First-principles data

A surface Al atom (bonded to 3 N, and to C of the adsorbate; 0.1 Å above the adsorbate-free surface's top heavy atom) beside intact adsorbed AlEt3 on bare AlN(10-10) (coverage 1.08 per nm²) was studied in r2SCAN ΔSCF on r2SCAN+rVV10 geometries (remark: its lab check passed, but had no case like this; partly dissociated, with a bond stretched by over 18%; its calibration, in a metal, may not carry over; at best metastable, as a reacted form is lower), where its Al 2p3/2 BE (vs. E_vac of the adsorbate-free surface, one-point calibration to experiment) equals 78.12 eV. A surface Al atom (bonded to 9 Al, and to Si of the adsorbate; 0.2 Å above the adsorbate-free surface's top heavy atom) beside the adsorbed product of the step SiH4 → SiH3* + H* on bare Al(111) (coverage 0.91 per nm²) was studied in RPBE ΔSCF on r2SCAN+rVV10 geometries (remark: its lab check passed, but had no case like this; the product may have lower forms), where its binding energy of the Al 2p3/2 photoemission line (zero at the Fermi level, calibrated using one measured line) equals 72.50 eV and its ΔBE(Al 2p3/2) vs. the substrate peak equals -0.14 eV. A surface Al atom (bonded to 3 O, and to Cl of the adsorbate; 0.3 Å above the adsorbate-free surface's top heavy atom; one of 3 alike) beside intact adsorbed NbCl5 on clean α-Al2O3(0001) (coverage 0.73 per nm²) was studied in PBEsol ΔSCF on r2SCAN+rVV10 geometries (remark: its lab check passed, but had no case like this; its calibration, in a metal, may not carry over; at best metastable, as a reacted form is lower), where its Al 2p3/2 BE (vs. E_vac of the adsorbate-free surface, one-point calibration to experiment) equals 78.71 eV.